{"formula": "a shorted capacitor of wurtzite AlN (0001) between RuAl(110) electrodes", "case": "8 cation planes thick, CsCl-type RuAl strained to fit the film, abrupt single-domain model, polarized from bottom to top, with one N vacancy in the outermost layer at the top interface, one per 83 Å², neutral cell, planes counted from the interface that the polarization points away from", "xc": "r2SCAN+rVV10", "remark": "not checked against measurements; the electrode is strained by up to 6.2%; an electrode reconstructed", "shift of the local bands in cation layer 7 caused by the defect, measured from the Fermi energy [eV]": -0.37, "shift of the local bands in cation layer 8 caused by the defect, measured from the Fermi energy [eV]": -0.16}
{"formula": "a shorted capacitor of polar (Pca21) Hf0.5Zr0.5O2 (001) between Ti-ended TiN(111) electrodes", "case": "8 cation planes thick, ordered alloy, rock-salt TiN strained to fit the film, abrupt single-domain model, polarization counted from cubic fluorite, polarized from bottom to top, with one added O atom in the top electrode, one per 79 Å², neutral cell, planes counted from the interface that the polarization points away from", "xc": "r2SCAN+rVV10", "remark": "not checked against measurements; an electrode reconstructed; the defect may be spread over several sites; the film became distorted at an interface", "shift of the local bands in cation layer 7 caused by the defect, measured from the Fermi energy [eV]": 0.00, "shift of the local bands in cation layer 8 caused by the defect, measured from the Fermi energy [eV]": -0.03}